Relaxed structures from a DFT study of S at the coincidence interface of Ru(0001) with N-terminated WC-type TaN(0001)

They can include metastable forms and reference structures, such as a clean host or a free molecule. Learned potentials proposed many of the starting structures, and made any amorphous part.

A periodic cell (N52Ru95STa39), relaxed in r2SCAN with the first 42 atoms held:
187
Lattice="10.8172 0 0 -5.4086 9.368 0 -5.4086 3.1227 22.3276" pbc="T T T"
Ta 5.382 3.135 19.034
Ta -2.513 3.827 19.01
Ta 0.411 4.533 19.034
Ta 3.305 5.283 19.022
Ta -4.585 6.02 19.01
Ta -1.65 6.718 19.01
Ta 1.244 7.453 19.029
Ta -6.669 8.159 19.029
Ta -3.723 8.896 19.034
Ta -0.824 9.621 19.022
Ta -8.732 10.321 19.029
Ta -5.82 11.028 19.022
Ta -2.916 11.767 19.061
N -2.916 5.522 20.111
N -0.888 3.342 20.158
N -5.817 4.856 20.158
N -0.02 6.228 20.165
N -4.975 7.676 20.165
N -2.042 8.367 20.158
N -9.161 12.029 20.165
N 2.049 4.13 20.273
N 2.893 6.957 20.268
N 0.831 9.142 20.268
N -7.063 9.834 20.268
N -4.194 10.517 20.273
N -1.194 11.285 20.273
Ru 2.553 5.537 21.945
Ru -0.228 10.146 21.945
Ru -5.663 10.25 21.945
Ru 3.923 3.107 22.012
Ru 1.165 3.283 22.012
Ru -6.988 7.843 22.005
Ru 1.131 7.888 22.005
Ru -8.298 10.202 22.005
Ru -3.017 10.175 22.012
Ru -4.207 3.129 22.051
Ru -1.509 3.239 22.06
Ru -5.596 5.445 22.06
Ru -2.916 5.522 22.095
Ru -0.198 5.599 22.051
Ru -4.342 7.836 22.051
Ru -1.642 7.881 22.06
Ru 7.906 0.838 1.75
Ru -2.925 5.527 1.733
Ru -1.576 7.87 1.75
Ru -0.229 0.834 1.79
Ru 2.474 0.843 1.8
Ru 5.198 0.837 1.789
Ru -1.57 3.189 1.754
Ru 1.137 3.192 1.799
Ru 3.838 3.179 1.798
Ru 6.563 3.176 1.761
Ru 2.481 5.536 1.787
Ru 5.187 5.523 1.752
Ru -0.223 5.552 1.758
Ru -4.298 7.853 1.756
Ru 1.128 7.883 1.753
Ru 3.826 7.861 1.753
Ru -0.223 2.408 3.896
Ru 2.471 2.411 3.929
Ru 5.175 2.41 3.897
Ru 7.894 2.406 3.882
Ru 1.121 4.75 3.904
Ru 3.817 4.744 3.906
Ru 6.527 4.746 3.865
Ru -1.578 4.755 3.866
Ru -2.941 7.096 3.862
Ru -0.232 7.103 3.884
Ru 2.468 7.093 3.897
Ru 5.168 7.085 3.881
Ru -4.29 9.434 3.904
Ru -1.589 9.442 3.899
Ru 1.123 9.441 3.905
Ru 3.828 9.425 3.906
Ru 5.151 0.859 6.042
Ru 7.87 0.853 6.029
Ru -1.582 3.205 6.028
Ru 6.506 3.202 6.03
Ru -2.948 5.54 6.011
Ru -0.247 5.548 6.037
Ru 5.163 5.538 6.039
Ru -4.31 7.873 6.032
Ru -1.604 7.88 6.027
Ru 1.113 7.874 6.039
Ru 3.803 7.875 6.046
Ru -0.251 0.857 6.056
Ru 1.099 3.202 6.067
Ru 3.819 3.192 6.065
Ru 2.46 5.551 6.064
Ru -2.961 10.214 6.06
Ru 7.857 2.485 8.118
Ru -1.607 4.768 8.137
Ru 6.509 4.756 8.138
Ru -2.965 7.099 8.132
Ru -0.259 2.412 8.204
Ru 2.442 2.414 8.19
Ru 5.159 2.405 8.204
Ru 1.106 4.776 8.188
Ru 3.797 4.762 8.19
Ru -0.246 7.116 8.156
Ru 2.445 7.103 8.22
Ru 5.141 7.101 8.161
Ru -4.339 9.447 8.193
Ru -1.61 9.446 8.173
Ru 1.04 9.412 8.153
Ru 3.84 9.424 8.187
S 2.401 10.271 9.746
Ru 3.803 3.14 10.211
Ru 1.14 3.271 10.223
Ru 5.175 5.437 10.219
Ru -2.95 5.541 10.184
Ru -0.25 5.637 10.208
Ru -4.378 7.834 10.214
Ru -1.698 7.92 10.207
Ru -3.07 10.231 10.234
Ru 6.537 3.161 10.279
Ru -1.501 3.325 10.278
Ru 2.487 5.493 10.339
Ru 3.828 7.785 10.336
Ru 1.03 7.889 10.313
Ru -0.414 10.22 10.389
Ru -5.656 10.271 10.377
N 4.218 1.889 12.036
N 2.08 4.092 12.02
N 2.957 6.932 12.011
N 0.84 9.114 11.995
N -6.957 9.81 12.046
N -4.121 10.52 12.041
N 7.08 2.606 12.105
N -0.831 3.362 12.133
N 5.032 4.848 12.131
N 0.007 6.173 12.121
N -4.906 7.682 12.128
N -2.02 8.347 12.136
N -2.885 5.512 12.16
Ta 2.53 2.393 13.232
Ta 1.275 7.438 13.242
Ta 2.129 10.291 13.225
Ta 5.424 3.121 13.254
Ta -2.495 3.805 13.256
Ta 0.451 4.53 13.279
Ta 3.336 5.267 13.259
Ta -4.549 6.002 13.273
Ta -1.621 6.704 13.268
Ta -6.626 8.15 13.251
Ta -3.694 8.887 13.271
Ta -0.789 9.596 13.263
Ta -5.788 11.02 13.261
N -3.73 2.627 14.739
N 2.098 4.063 14.735
N 4.999 4.799 14.749
N 0.025 6.23 14.745
N 2.922 6.951 14.723
N -4.974 7.681 14.75
N 0.857 9.113 14.719
N -7.046 9.828 14.728
N -4.13 10.559 14.737
N -1.23 11.288 14.73
N -0.815 3.334 14.751
N -2.897 5.51 14.758
N -2.047 8.402 14.754
Ta 2.511 2.392 16.147
Ta 5.417 3.114 16.143
Ta -2.485 3.827 16.139
Ta 0.429 4.547 16.148
Ta 3.335 5.274 16.142
Ta -4.568 5.998 16.143
Ta -1.646 6.716 16.142
Ta 1.262 7.436 16.139
Ta -6.645 8.156 16.142
Ta -3.725 8.882 16.148
Ta -0.814 9.604 16.143
Ta 2.094 10.317 16.132
Ta -5.809 11.034 16.145
N -3.74 2.628 17.538
N -0.823 3.337 17.539
N 4.982 4.802 17.538
N -2.905 5.516 17.523
N 0.012 6.238 17.541
N -4.989 7.684 17.542
N -2.057 8.411 17.539
N 2.081 4.066 17.562
N 2.908 6.959 17.559
N 0.846 9.129 17.557
N -7.064 9.832 17.558
N -4.142 10.562 17.564
N -1.246 11.293 17.562

A periodic cell (N52Ru95STa39), relaxed in r2SCAN with the first 42 atoms held:
187
Lattice="10.8172 0 0 -5.4086 9.368 0 -5.4086 3.1227 22.3276" pbc="T T T"
Ta 5.382 3.135 19.034
Ta -2.513 3.827 19.01
Ta 0.411 4.533 19.034
Ta 3.305 5.283 19.022
Ta -4.585 6.02 19.01
Ta -1.65 6.718 19.01
Ta 1.244 7.453 19.029
Ta -6.669 8.159 19.029
Ta -3.723 8.896 19.034
Ta -0.824 9.621 19.022
Ta -8.732 10.321 19.029
Ta -5.82 11.028 19.022
Ta -2.916 11.767 19.061
N -2.916 5.522 20.111
N -0.888 3.342 20.158
N -5.817 4.856 20.158
N -0.02 6.228 20.165
N -4.975 7.676 20.165
N -2.042 8.367 20.158
N -9.161 12.029 20.165
N 2.049 4.13 20.273
N 2.893 6.957 20.268
N 0.831 9.142 20.268
N -7.063 9.834 20.268
N -4.194 10.517 20.273
N -1.194 11.285 20.273
Ru 2.553 5.537 21.945
Ru -0.228 10.146 21.945
Ru -5.663 10.25 21.945
Ru 3.923 3.107 22.012
Ru 1.165 3.283 22.012
Ru -6.988 7.843 22.005
Ru 1.131 7.888 22.005
Ru -8.298 10.202 22.005
Ru -3.017 10.175 22.012
Ru -4.207 3.129 22.051
Ru -1.509 3.239 22.06
Ru -5.596 5.445 22.06
Ru -2.916 5.522 22.095
Ru -0.198 5.599 22.051
Ru -4.342 7.836 22.051
Ru -1.642 7.881 22.06
Ru -2.902 5.518 1.735
Ru -0.206 0.825 1.79
Ru 2.5 0.834 1.801
Ru 5.222 0.83 1.788
Ru 7.929 0.828 1.752
Ru -1.546 3.179 1.752
Ru 1.158 3.183 1.802
Ru 3.861 3.171 1.801
Ru 6.587 3.166 1.757
Ru -0.201 5.542 1.76
Ru 2.504 5.529 1.789
Ru 5.212 5.514 1.753
Ru -4.274 7.847 1.76
Ru -1.552 7.864 1.753
Ru 1.153 7.875 1.751
Ru 3.849 7.851 1.75
Ru -0.173 2.388 3.904
Ru 2.522 2.389 3.928
Ru 5.227 2.395 3.902
Ru 7.942 2.387 3.883
Ru -1.529 4.733 3.868
Ru 1.171 4.731 3.907
Ru 3.87 4.727 3.901
Ru 6.58 4.729 3.867
Ru -2.89 7.078 3.866
Ru -0.181 7.084 3.88
Ru 2.517 7.076 3.902
Ru 5.217 7.067 3.886
Ru -4.235 9.412 3.911
Ru -1.535 9.424 3.907
Ru 1.18 9.421 3.904
Ru 3.879 9.407 3.906
Ru -1.508 3.17 6.039
Ru 6.606 3.165 6.039
Ru -2.868 5.513 6.018
Ru -0.163 5.513 6.041
Ru 5.247 5.507 6.039
Ru -4.222 7.837 6.042
Ru -1.513 7.838 6.032
Ru 3.89 7.849 6.037
Ru 1.195 7.852 6.035
Ru -0.139 10.203 6.039
Ru 2.549 10.188 6.048
Ru 1.179 3.173 6.069
Ru 3.903 3.166 6.061
Ru 2.537 5.516 6.051
Ru -5.578 10.197 6.054
Ru -2.87 10.191 6.068
Ru 7.974 2.378 8.147
Ru -1.504 4.729 8.136
Ru 6.617 4.723 8.133
Ru -2.852 7.061 8.15
Ru -0.144 2.371 8.201
Ru 2.56 2.434 8.205
Ru 5.269 2.383 8.188
Ru 1.209 4.727 8.204
Ru 3.897 4.723 8.174
Ru -0.136 7.071 8.153
Ru 2.555 7.068 8.197
Ru 5.253 7.062 8.165
Ru -4.267 9.373 8.194
Ru -1.425 9.379 8.154
Ru 1.213 9.404 8.187
Ru 3.92 9.403 8.191
S -2.818 10.114 9.766
Ru 6.702 3.112 10.206
Ru -1.427 3.227 10.216
Ru 5.263 5.399 10.212
Ru -2.868 5.505 10.189
Ru -0.17 5.593 10.216
Ru 4.018 3.11 10.294
Ru 1.218 3.262 10.316
Ru 2.586 5.478 10.325
Ru -4.298 7.739 10.268
Ru -1.575 7.839 10.258
Ru 3.924 7.799 10.281
Ru 1.168 7.874 10.293
Ru -0.05 10.176 10.309
Ru 2.632 10.213 10.262
Ru -5.55 10.283 10.398
N 4.143 1.974 12.041
N 2.016 4.114 12.032
N 2.861 6.962 11.961
N 0.765 9.13 12.006
N -7.115 9.865 12.021
N 6.988 2.694 12.134
N -0.929 3.361 12.146
N 4.972 4.858 12.124
N -0.044 6.197 12.12
N -5 7.71 12.116
N -2.113 8.364 12.113
N -4.308 10.577 12.081
N -2.941 5.54 12.165
Ta 2.447 2.401 13.213
Ta 1.214 7.456 13.243
Ta -6.71 8.17 13.246
Ta -3.777 8.928 13.249
Ta -0.881 9.629 13.23
Ta 2.028 10.321 13.236
Ta 5.339 3.142 13.275
Ta -2.558 3.847 13.264
Ta 0.382 4.547 13.273
Ta 3.274 5.301 13.251
Ta -4.621 6.035 13.266
Ta -1.678 6.735 13.27
Ta -5.883 11.045 13.282
N -3.785 2.644 14.746
N 2.045 4.082 14.73
N 4.945 4.821 14.746
N -0.019 6.25 14.743
N 2.874 6.971 14.711
N -5.029 7.698 14.74
N -2.097 8.426 14.743
N 0.804 9.137 14.713
N -7.113 9.839 14.726
N -4.188 10.574 14.747
N -1.29 11.3 14.733
N -0.866 3.355 14.759
N -2.941 5.532 14.757
Ta 2.471 2.405 16.145
Ta 5.376 3.128 16.146
Ta -2.523 3.842 16.142
Ta 0.393 4.561 16.148
Ta 3.298 5.287 16.14
Ta -4.605 6.014 16.14
Ta -1.683 6.733 16.14
Ta 1.224 7.451 16.137
Ta -6.684 8.169 16.138
Ta -3.764 8.895 16.142
Ta -0.855 9.617 16.135
Ta 2.053 10.33 16.137
Ta -5.848 11.046 16.15
N -3.764 2.638 17.54
N -0.847 3.347 17.54
N 4.958 4.813 17.537
N -2.929 5.527 17.522
N -0.01 6.247 17.54
N -5.011 7.692 17.54
N -2.082 8.421 17.535
N 2.059 4.074 17.562
N 2.886 6.967 17.557
N 0.821 9.136 17.555
N -7.087 9.839 17.559
N -4.163 10.568 17.563
N -1.27 11.299 17.561

A periodic cell (N52Ru95STa39), relaxed in r2SCAN with the first 42 atoms held:
187
Lattice="10.8172 0 0 -5.4086 9.368 0 -5.4086 3.1227 22.3276" pbc="T T T"
Ta 5.382 3.135 19.034
Ta -2.513 3.827 19.01
Ta 0.411 4.533 19.034
Ta 3.305 5.283 19.022
Ta -4.585 6.02 19.01
Ta -1.65 6.718 19.01
Ta 1.244 7.453 19.029
Ta -6.669 8.159 19.029
Ta -3.723 8.896 19.034
Ta -0.824 9.621 19.022
Ta -8.732 10.321 19.029
Ta -5.82 11.028 19.022
Ta -2.916 11.767 19.061
N -2.916 5.522 20.111
N -0.888 3.342 20.158
N -5.817 4.856 20.158
N -0.02 6.228 20.165
N -4.975 7.676 20.165
N -2.042 8.367 20.158
N -9.161 12.029 20.165
N 2.049 4.13 20.273
N 2.893 6.957 20.268
N 0.831 9.142 20.268
N -7.063 9.834 20.268
N -4.194 10.517 20.273
N -1.194 11.285 20.273
Ru 2.553 5.537 21.945
Ru -0.228 10.146 21.945
Ru -5.663 10.25 21.945
Ru 3.923 3.107 22.012
Ru 1.165 3.283 22.012
Ru -6.988 7.843 22.005
Ru 1.131 7.888 22.005
Ru -8.298 10.202 22.005
Ru -3.017 10.175 22.012
Ru -4.207 3.129 22.051
Ru -1.509 3.239 22.06
Ru -5.596 5.445 22.06
Ru -2.916 5.522 22.095
Ru -0.198 5.599 22.051
Ru -4.342 7.836 22.051
Ru -1.642 7.881 22.06
Ru -2.919 5.527 1.734
Ru -1.57 7.871 1.749
Ru 1.137 7.883 1.749
Ru -0.223 0.834 1.787
Ru 2.484 0.841 1.8
Ru 5.206 0.84 1.789
Ru 7.913 0.835 1.755
Ru -1.562 3.187 1.754
Ru 1.142 3.192 1.8
Ru 3.848 3.179 1.798
Ru 6.569 3.174 1.758
Ru 2.489 5.538 1.786
Ru 5.194 5.521 1.75
Ru -0.217 5.551 1.756
Ru -4.289 7.853 1.757
Ru 3.829 7.859 1.751
Ru -0.21 2.409 3.898
Ru 2.488 2.408 3.921
Ru 5.191 2.41 3.908
Ru 7.906 2.404 3.878
Ru 3.835 4.742 3.902
Ru 6.544 4.744 3.866
Ru -1.566 4.753 3.863
Ru 1.134 4.752 3.901
Ru -2.924 7.095 3.864
Ru -0.216 7.104 3.875
Ru 2.478 7.094 3.905
Ru 5.185 7.083 3.872
Ru -4.271 9.432 3.903
Ru -1.57 9.444 3.899
Ru 1.14 9.441 3.903
Ru 3.844 9.425 3.908
Ru -0.223 0.848 6.046
Ru 7.885 0.859 6.033
Ru -1.585 3.201 6.027
Ru 1.145 3.208 6.049
Ru 6.551 3.19 6.044
Ru -2.925 5.537 6.015
Ru 2.479 5.548 6.05
Ru 5.191 5.537 6.037
Ru -0.224 5.551 6.03
Ru -4.286 7.866 6.032
Ru -1.577 7.881 6.028
Ru 1.129 7.889 6.038
Ru 3.832 7.867 6.03
Ru 2.486 0.862 6.057
Ru 5.196 0.85 6.058
Ru 3.834 3.189 6.064
Ru -0.229 2.486 8.141
Ru -1.581 4.771 8.133
Ru 6.538 4.755 8.139
Ru -2.937 7.102 8.128
Ru 2.459 2.417 8.229
Ru 5.184 2.402 8.19
Ru 7.887 2.407 8.185
Ru 1.121 4.775 8.18
Ru 3.828 4.759 8.167
Ru -0.223 7.124 8.15
Ru 2.474 7.119 8.187
Ru 5.174 7.094 8.16
Ru -4.236 9.421 8.165
Ru 3.776 9.402 8.162
Ru -1.581 9.457 8.178
Ru 1.138 9.459 8.204
S -5.699 10.254 9.756
Ru 3.859 3.147 10.217
Ru 6.587 3.159 10.231
Ru 5.182 5.437 10.217
Ru -2.931 5.545 10.177
Ru 2.495 5.561 10.231
Ru -0.233 5.656 10.204
Ru -4.343 7.787 10.241
Ru -1.677 7.929 10.206
Ru -1.536 3.292 10.252
Ru 1.199 3.382 10.306
Ru 3.81 7.774 10.305
Ru 1.076 7.919 10.29
Ru -0.331 10.239 10.337
Ru -3.036 10.271 10.34
Ru 2.54 10.276 10.38
N 4.208 1.899 12.033
N 2.936 6.941 12.018
N 0.82 9.099 11.999
N 7.055 2.63 12.103
N -0.841 3.289 12.104
N 2.061 4.05 12.063
N 5.002 4.846 12.121
N -0.011 6.167 12.123
N -4.958 7.699 12.118
N -2.034 8.351 12.124
N -7.145 9.836 12.076
N -4.11 10.569 12.093
N -2.915 5.512 12.159
Ta 1.256 7.425 13.241
Ta -6.667 8.164 13.248
Ta -3.718 8.895 13.249
Ta -5.813 11 13.249
Ta 2.525 2.384 13.266
Ta 5.402 3.127 13.257
Ta -2.495 3.814 13.256
Ta 0.419 4.515 13.27
Ta 3.312 5.274 13.256
Ta -4.575 6.008 13.265
Ta -1.641 6.697 13.267
Ta -0.814 9.595 13.26
Ta 2.072 10.303 13.267
N -3.744 2.634 14.74
N -0.828 3.337 14.743
N 2.08 4.063 14.744
N 4.984 4.802 14.744
N 0.007 6.228 14.745
N 2.907 6.955 14.722
N -4.99 7.683 14.745
N -2.061 8.402 14.748
N 0.835 9.111 14.726
N -7.073 9.826 14.739
N -4.142 10.553 14.749
N -1.238 11.284 14.74
N -2.91 5.511 14.754
Ta 5.406 3.117 16.143
Ta -2.495 3.829 16.138
Ta 0.418 4.546 16.146
Ta 3.323 5.275 16.141
Ta -4.579 6 16.139
Ta -1.659 6.716 16.14
Ta 1.249 7.435 16.139
Ta -6.657 8.156 16.142
Ta -3.737 8.88 16.145
Ta -0.827 9.602 16.144
Ta 2.082 10.318 16.146
Ta -5.82 11.032 16.141
Ta 2.499 2.391 16.157
N -3.748 2.631 17.54
N -0.83 3.335 17.537
N 4.974 4.804 17.536
N -2.913 5.516 17.521
N 0.004 6.238 17.541
N -4.996 7.683 17.541
N -2.066 8.411 17.538
N 2.074 4.068 17.565
N 2.901 6.959 17.558
N 0.837 9.127 17.56
N -7.069 9.832 17.56
N -4.151 10.56 17.564
N -1.251 11.293 17.564

A periodic cell (N52Ru95STa39), relaxed in r2SCAN with the first 42 atoms held:
187
Lattice="10.8172 0 0 -5.4086 9.368 0 -5.4086 3.1227 22.3276" pbc="T T T"
Ta 5.382 3.135 19.034
Ta -2.513 3.827 19.01
Ta 0.411 4.533 19.034
Ta 3.305 5.283 19.022
Ta -4.585 6.02 19.01
Ta -1.65 6.718 19.01
Ta 1.244 7.453 19.029
Ta -6.669 8.159 19.029
Ta -3.723 8.896 19.034
Ta -0.824 9.621 19.022
Ta -8.732 10.321 19.029
Ta -5.82 11.028 19.022
Ta -2.916 11.767 19.061
N -2.916 5.522 20.111
N -0.888 3.342 20.158
N -5.817 4.856 20.158
N -0.02 6.228 20.165
N -4.975 7.676 20.165
N -2.042 8.367 20.158
N -9.161 12.029 20.165
N 2.049 4.13 20.273
N 2.893 6.957 20.268
N 0.831 9.142 20.268
N -7.063 9.834 20.268
N -4.194 10.517 20.273
N -1.194 11.285 20.273
Ru 2.553 5.537 21.945
Ru -0.228 10.146 21.945
Ru -5.663 10.25 21.945
Ru 3.923 3.107 22.012
Ru 1.165 3.283 22.012
Ru -6.988 7.843 22.005
Ru 1.131 7.888 22.005
Ru -8.298 10.202 22.005
Ru -3.017 10.175 22.012
Ru -4.207 3.129 22.051
Ru -1.509 3.239 22.06
Ru -5.596 5.445 22.06
Ru -2.916 5.522 22.095
Ru -0.198 5.599 22.051
Ru -4.342 7.836 22.051
Ru -1.642 7.881 22.06
Ru -2.931 5.534 1.735
Ru -0.236 0.843 1.788
Ru 2.472 0.849 1.8
Ru 5.193 0.846 1.79
Ru 7.901 0.846 1.758
Ru -1.574 3.193 1.754
Ru 1.129 3.198 1.801
Ru 3.834 3.184 1.8
Ru 6.556 3.183 1.76
Ru 2.475 5.545 1.788
Ru 5.182 5.531 1.753
Ru -0.226 5.559 1.757
Ru -4.304 7.86 1.756
Ru -1.58 7.878 1.752
Ru 1.125 7.89 1.751
Ru 3.816 7.869 1.753
Ru -0.237 2.421 3.904
Ru 2.46 2.425 3.928
Ru 5.166 2.424 3.909
Ru 7.88 2.42 3.888
Ru -1.587 4.764 3.861
Ru 1.109 4.767 3.905
Ru 3.804 4.756 3.901
Ru 6.518 4.761 3.868
Ru -2.949 7.114 3.863
Ru -0.241 7.119 3.883
Ru 2.453 7.111 3.915
Ru 5.153 7.105 3.877
Ru 3.813 9.446 3.908
Ru -4.3 9.45 3.899
Ru -1.595 9.457 3.902
Ru 1.116 9.458 3.906
Ru -0.276 0.871 6.047
Ru -1.616 3.224 6.041
Ru 6.501 3.222 6.042
Ru -2.947 5.569 6
Ru -0.266 5.571 6.035
Ru 5.124 5.578 6.019
Ru -4.33 7.898 6.029
Ru -1.618 7.906 6.029
Ru 2.428 0.871 6.055
Ru 5.154 0.873 6.061
Ru 7.841 0.885 6.061
Ru 1.082 3.224 6.063
Ru 3.791 3.223 6.064
Ru 2.447 5.57 6.064
Ru 1.091 7.918 6.058
Ru 3.78 7.919 6.053
Ru -1.616 4.795 8.143
Ru 6.479 4.876 8.086
Ru -2.982 7.129 8.119
Ru 5.115 7.144 8.146
Ru -0.288 2.432 8.18
Ru 2.415 2.441 8.192
Ru 5.077 2.415 8.2
Ru 7.862 2.436 8.194
Ru 1.081 4.813 8.172
Ru 3.767 4.784 8.207
Ru -0.273 7.142 8.15
Ru 2.433 7.135 8.204
Ru -4.357 9.463 8.177
Ru -1.635 9.477 8.166
Ru 1.083 9.49 8.231
Ru 3.736 9.491 8.234
S 6.46 3.375 9.758
Ru 1.085 3.312 10.19
Ru -2.935 5.591 10.197
Ru -0.262 5.669 10.213
Ru -4.4 7.846 10.203
Ru -1.721 7.943 10.195
Ru -3.117 10.243 10.233
Ru 3.669 3.16 10.292
Ru -1.486 3.292 10.256
Ru 2.464 5.525 10.333
Ru 5.139 5.507 10.259
Ru 3.781 7.851 10.301
Ru 1.029 7.95 10.268
Ru -5.706 10.266 10.302
Ru -0.406 10.171 10.361
Ru 2.331 10.387 10.506
N 4.281 1.902 11.996
N 2.112 4.066 12.005
N 2.941 6.916 12.002
N 0.883 9.101 11.998
N -7.019 9.815 11.987
N -4.094 10.513 12.049
N 7.164 2.487 12.108
N -0.832 3.321 12.128
N 5.034 4.782 12.117
N 0.015 6.141 12.127
N -4.895 7.668 12.121
N -2.005 8.321 12.14
N -2.862 5.459 12.155
Ta 2.565 2.37 13.229
Ta 5.476 3.081 13.247
Ta -4.548 5.969 13.248
Ta 1.282 7.404 13.238
Ta -6.618 8.126 13.239
Ta -2.481 3.763 13.257
Ta 0.467 4.492 13.27
Ta 3.358 5.252 13.257
Ta -1.616 6.678 13.267
Ta -3.686 8.87 13.266
Ta -0.78 9.586 13.251
Ta 2.137 10.258 13.295
Ta -5.766 10.997 13.253
N -0.799 3.315 14.744
N 2.114 4.046 14.729
N 5.011 4.786 14.744
N 0.033 6.21 14.742
N 2.934 6.939 14.716
N -4.969 7.665 14.74
N 0.86 9.095 14.728
N -7.031 9.808 14.728
N -4.115 10.54 14.734
N -1.213 11.267 14.722
N -3.715 2.599 14.757
N -2.891 5.494 14.754
N -2.04 8.386 14.75
Ta 2.521 2.38 16.144
Ta 5.426 3.103 16.14
Ta -2.476 3.815 16.14
Ta 0.439 4.533 16.144
Ta 3.345 5.261 16.139
Ta -4.561 5.986 16.136
Ta -1.641 6.703 16.139
Ta 1.267 7.422 16.138
Ta -6.636 8.142 16.138
Ta -3.718 8.869 16.145
Ta -0.809 9.591 16.141
Ta -5.797 11.021 16.142
Ta 2.103 10.303 16.155
N -3.736 2.624 17.542
N -0.817 3.329 17.537
N 4.987 4.795 17.535
N -2.9 5.508 17.521
N 0.017 6.229 17.54
N -4.984 7.675 17.539
N -2.054 8.403 17.537
N 2.086 4.059 17.561
N 2.912 6.952 17.557
N 0.846 9.118 17.56
N -7.054 9.823 17.561
N -4.136 10.554 17.562
N -1.24 11.287 17.561
